First-principles data

- NiSe (P4/nmm), sheet, 2 layers: DFT-LDA WF 5.09 eV